Calculations on SrAl3Si (I4mm) with HISS (remark: doubtful) yield a density of states within about 0.2 eV of the Fermi level of 0.299 states/eV per atom.

Calculations on CoGaHfMg (F$\bar{4}$3m) (on the lattice of MgHfRhGa) with DFT (r2SCAN) yield a density of states within about 0.2 eV of the Fermi level of 0.440 states/eV per atom, a mean Fermi velocity of 4.658 10⁵ m/s, a spin polarisation near the Fermi level of -15.89 % and a largest spin moment on one atom of 1.656 μB.

With LDA (VWN), we obtain for PdB (I4/mmm) a density of states within about 0.2 eV of the Fermi level of 0.259 states/eV per atom and a mean Fermi velocity of 4.746 10⁵ m/s.

Calculations on D019 Fe3Sn (P63/mmc) (+5.4% shear strain between [11-20] and [0001]) with DFT (r2SCAN) yield a lowest optical phonon at the zone centre (negative if imaginary) of 96.32 cm⁻¹.

Calculations on Pb$_{5}$Rh$_{4}$Sn$_{3}$ (P$\bar{4}$3m) (+1.2% uniaxial strain along [110]) with rMS-RPBEl yield an energy relative to the unstrained cell of 0.129 meV/atom and a uniaxial stress, positive in tension of 0.308 GPa.

Calculations on AlGa$_{3}$Sc$_{2}$Zn$_{4}$ (C222) (on the lattice of Y2Zn4AlGa3) with DFT (r2SCAN) yield a lowest optical phonon at the zone centre (negative if imaginary) of 29.44 cm⁻¹.

Calculations on GeHf$_{2}$Sb$_{3}$ (P$\bar{4}$m2) with hybrid DFT (HSE06) yield a density of states within about 0.2 eV of the Fermi level of 0.254 states/eV per atom.

Calculations on Ni$_{4}$RhTa (F$\bar{4}$3m) (+0.75% biaxial strain in the (001) plane) with DFT-PBEsol yield a calculated band gap of 0.0 eV.

Calculations on CaLa2Ir (R3m) (at 6 GPa) with r²SCAN+SOC yield a calculated band gap of 0.0 eV.

With rVV10, we obtain for HgNO$_{2}$ (P2$_{1}$/c) (at 6 GPa) a lowest optical phonon at the zone centre (negative if imaginary) of 26.25 cm⁻¹.

Calculations on Y2AuZnSi2 (P-6m2) with DFT-PBEsol yield a density of states within about 0.2 eV of the Fermi level of 0.624 states/eV per atom.

With B3PW91, we obtain for O$_{3}$PdSr (C2/m) (+2% biaxial strain in the (010) plane) a calculated smallest direct gap of 3.544 eV.